We ran MACE-MPA-0 (machine-learned potential) on the (100) surface of ScSeS [P2$_{1}$] (7.4 Å thick film) (remark: doubtful: the cells may differ in a second way, such as a distortion that only some of them made, so their differences needn't come from the stated change) and found that its E$_{surf}$ is 0.44 J/m2.

We ran vdW-DF3-opt2 on the (110) surface of CoPt$_{2}$Ge$_{4}$ [C2/m] (9.5 Å thick film) (remark: doubtful: it includes the strain energy of another functional's geometry) and found that its E$_{surf}$ is 1.35 J/m2.

When the (110) surface of HfAgCuIn [F$\bar{4}$3m] (9.2 Å thick film) is calculated with HSE06 hybrid DFT (remark: doubtful: it includes the strain energy of another functional's geometry), the E$_{surf}$ is 1.35 J/m2.

When the (110) surface of CdHgS2 [I-42d] (4.1 Å film) is calculated with HISS (remark: doubtful: it includes the strain energy of another functional's geometry), the E$_{surf}$ is 0.27 J/m2.